First-principles data

[r2SCAN+U] Li3CrO4 (space group P2_12_12_1, no. 19): mean Bader charge (Li) = 0.90 e, mean Bader charge (Cr) = 2.11 e, mean Bader charge (O) = -1.20 e
[DFT-HSE06] Rb3UCl7 (space group Cm, no. 8): computed least direct gap = 3.25 eV